First-principles data

[r²SCAN+rVV10] niobium oxytrifluoride [Imm2, orthorhombic]: magnetic moment = 0.0 μ_B/atom
[r²SCANh] vanadium dioxide [P2₁/c, monoclinic]: magnetic moment = 0.3 μ_B/atom